Calculated properties

formula  case  theory  static permittivity perpendicular to c (at fixed strain)  static permittivity along c (at fixed strain)
wurtzite AlN with 25% Mg and 25% Sn on the cation sublattice  zero external stress, random alloy modelled by one Al₂₄Mg₁₂Sn₁₂N₄₈ SQS  DFT-r2SCAN  9.18  10.81